Computed values

CuAu-ordered InGaP2 (space group P-4m2) by PET-MAD-S 1.6 (machine-learned potential) -> cell volume per atom 23 Å^3/atom
Heusler LiPd2Ge by PET-OMAD-S (machine-learned potential) -> cell volume per atom 13 Å^3/atom
Ir (space group P63/mmc) by GGA-PBEsol -> D_calc 22.62 g/cm^3, nearest-neighbor distance averaged over all atoms 2.712 angstrom, cell parameter a 2.713 angstrom, unit-cell parameter c 8.853 angstrom, mean Ir-site bond distance (CN = 12) 2.713 angstrom [expt.: Ir (fcc, Fm-3m): density = 22420 kg/m³ (290 K)]
Cd1 Cl4 Mg1, free-standing 2D crystal, same cell size and shape as MgZnCl4 by GGA-PBEsol -> calculated energy band gap 4.2 eV
Ag1 Cs3 O1 (space group P6_3/mmc), -3% (10-10) biaxial strain, out-of-plane dimension fixed by LDA (remark: doubtful) -> electron effective mass m* 0.48 m₀
Mo2 Nb1 W1 (space group Fm-3m) by SevenNet-0 (machine-learned potential) -> modulus of rigidity (Hill average) 40.61 GPa, Hill Young's modulus E_H 115.7 GPa, second-order elastic constant C11 314.6 GPa, second-order elastic constant C12 228.1 GPa, second-order elastic constant C44 38.95 GPa, Voigt-Reuss-Hill Poisson ratio ν_VRH 0.425
Co (space group Fm-3m) by MACE-MPA-0 (machine-learned potential) -> K_0 206 GPa [expt.: bulk modulus = 187 GPa (fcc)]
2H-WTe2 by WC (remark: doubtful: it includes the strain energy of another functional's geometry) -> E_form -0.1 eV per atom [expt.: WTe2 (Pmn21): formation enthalpy = -38 kJ/mol (single crystal, 298.15 K, fluorine combustion calorimetry)]
Cd1 F12 Pt2 Zn1 (space group P-1) by GGA-PBE -> calculated energy band gap 2.0 eV
Hf1 O6 Sr2 Ti1 (space group Amm2), biaxially strained by +1.5% in the (001) plane by r²SCAN -> cell parameter a 8.070 angstrom, unit-cell parameter b 5.810 angstrom, unit-cell parameter c 5.707 angstrom, D_calc 6.176 g/cm^3, nearest-neighbor distance averaged over all atoms 2.087 angstrom, distance from Ti to its farthest first-shell neighbor 1.947 angstrom
Hf3 N4 Nb1 (space group R-3m), biaxially strained by -2% in the (0001) plane by GGA-PBE -> average in-plane normal stress (+ tensile, − compressive) -9.446 GPa
C2 Ta1 V1 (space group P-6), 20 GPa by GGA-PBEsol (remark: doubtful: the average over energy may be far from the value at the Fermi level itself, and can even change the other way) -> near-Fermi-level density of states (DOS, window half-width ≈ 0.4 eV) 0.433 states/eV per atom